Calculated properties

[HSE06, on the structure from r²SCANh, of the electrons alone, at long wavelengths] tetragonal WMo₂O₆ (tungsten molybdenum oxide) (space group P4₂/mnm, no. 136): refractive index in HSE06 = 2.950, birefringence in HSE06 = 0.087
[HSE06, on the structure from r²SCANh, of the electrons alone, at long wavelengths] orthorhombic AlTa₂O₆ (aluminum tantalum oxide) (space group Cmmm, no. 65): refractive index in HSE06 = 2.315, birefringence in HSE06 = 0.424
[HSE06, on the structure from r²SCANh, of the electrons alone, at long wavelengths] ZnWO4 (space group P2/c): refractive index in HSE06 = 2.121, birefringence in HSE06 = 0.139; vs lab value: refractive index = 2.19 (single crystal, at 633 nm)
[HSE06, on the structure from r²SCANh, of the electrons alone, at long wavelengths] orthorhombic HgZn₃O₄ (mercury zinc oxide) (space group Pmn2₁, no. 31): refractive index in HSE06 = 2.160, birefringence in HSE06 = 0.039
[HSE06, on the structure from r²SCANh, of the electrons alone, at long wavelengths] monoclinic GaNaTeO₅ (space group C2/c, no. 15): refractive index in HSE06 = 1.780, birefringence in HSE06 = 0.050
[HSE06, on the structure from r²SCAN+U, of the electrons alone, at long wavelengths] monoclinic Y₂FeCrO₆ (yttrium iron chromium oxide) (space group P2₁/c, no. 14): refractive index in HSE06 = 2.193, birefringence in HSE06 = 0.047
[HSE06, on the structure from PBE0, of the electrons alone, at long wavelengths] monoclinic Sr₂Na₃SbO₆ (space group C2/m, no. 12): refractive index in HSE06 = 1.724, birefringence in HSE06 = 0.104
[HSE06, on the structure from r²SCANh, of the electrons alone, at long wavelengths] weberite-type Na₂Te₂O₇: refractive index in HSE06 = 1.817, birefringence in HSE06 = 0.058